Simulation summary

DFT (PBEsol) run on LaAuGe, (11-20) slab, approximately 9 Å thick, indexed in the ordered unit cell, with Cu on the outermost Au sites finished: E_vac − EF = 3.5 eV